Computed values

formula, space group, system, theory, remark, result
GeSi₃O₈, "Cmmm, no. 65", -, rSCAN, -, theoretical widest gap near the Fermi level 4.789 eV; theoretical gap between filled and empty levels 4.789 eV
AlB2-type ScB₂, -, "(11-20) surface, slab thickness = 7.8 Å", LDA, doubtful: it includes the strain energy of another functional's geometry, surface energy 3.41 J/m2
KNbO3, Amm2, "neutral Nb vacancy, 30-atom cell, from the pure elements", PBE, doubtful: it includes the strain energy of another functional's geometry, formation energy 12.66 eV
Ru₃Pt, "Imm2, no. 44", "(100) surface, slab thickness = 6.8 Å", PBEsol, -, density of states within about 0.2 eV of the Fermi level 1.312 states/eV per atom
Ga2AsSb, P3m1, "(11-20) surface, 4.2 Å film", r2SCAN+D3(BJ)-ATM, -, electron affinity 3.75 eV
RbZrFeAs₂, "I-4m2, no. 119", "(100) surface, slab thickness = 4.2 Å", PBEsol, -, theoretical band gap 0.00 eV
SnSi₂Ge₃, "P3m1, no. 156", "Bi dopant on a Sn site, 1/4 substitution", PBE, -, density of states within about 0.4 eV of the Fermi level 0.166 states/eV per atom
GaSe, -, "Si dopant on a Ga site in a sheet, +2% in-plane biaxial strain, 1 in 18 substituted", PBE, doubtful, net spin moment of the cell 0.493 μB; largest spin moment on one atom 0.025 μB
ZrTi₃O₈, "C222, no. 21", -, PBEsol, -, theoretical band gap 2.22 eV
ScAlN₂, -, "(11-20)-oriented slab, ~9 Å thick ({110} of the parent cubic lattice), outermost Al replaced by B", PBE, -, ionization energy 3.66 eV
WRh₃, "P6₃/mmc, no. 194", +1% biaxial strain in the (0001) plane, PBE, -, density of states within about 0.4 eV of the Fermi level 0.725 states/eV per atom
CdHgS₂, "P3m1, no. 156", "P dopant on a S site (next to 1 Cd and 3 Hg), 1/18 substitution", LDA, doubtful: it includes the strain energy of another functional's geometry, substitution energy 1.74 eV
KAgSb2S4, C2, "(100) surface, 10.2 Å film", PET-OMAD-S (machine-learned potential), -, surface energy 0.16 J/m2
LiZnPS₄, "I-4, no. 82", "(100) surface, slab thickness = 5.7 Å", PBE, doubtful: it includes the strain energy of another functional's geometry, surface energy 0.31 J/m2
TiVSi₄, "Amm2, no. 38", -, AM05, -, density of states within about 0.2 eV of the Fermi level 0.531 states/eV per atom
HfZrTi₂O₈, "C222, no. 21", -, PBEsol, doubtful: the cell and its end members may not have kept one structure, energy of mixing from ZrTiO4 and HfTiO4 in the I-4m2 structure 0.648 meV/atom